compound	system	theory	remark	minimum incident H ion energy to transfer the threshold displacement energy (any surviving defect) [eV]	minimum incident He ion energy to transfer the threshold displacement energy (any surviving defect) [eV]	minimum incident B ion energy to transfer the threshold displacement energy (any surviving defect) [eV]	minimum incident F ion energy to transfer the threshold displacement energy (any surviving defect) [eV]	minimum incident Ar ion energy to transfer the threshold displacement energy (any surviving defect) [eV]	minimum incident As ion energy to transfer the threshold displacement energy (any surviving defect) [eV]
Si3N4 (silicon nitride)	N knock-on, β-Si3N4 type, PKA site: off 3-fold axes, CN = 3 (Si), cell: 182 atoms, 0 K, PKA direction: [0.21 -0.78 0.57 1], angle to a PKA→neighbor bond vector = 27°, impact parameter b = 0.8 Å for Si at 1.5 Å along the recoil direction	r2SCAN molecular dynamics	not checked against measurements; from the kinematics of one head-on collision with a free atom	94.6	34.3	24.1	24.3	30.8	44.6